{"formula": "ordered CdSe₀.₂₅S₀.₇₅", "sg": "Amm2, No. 38", "xc": "DFT (PBEsol)", "mixing enthalpy with respect to P42/mnm CdSe and P42/mnm CdS [meV/atom]": 4.617}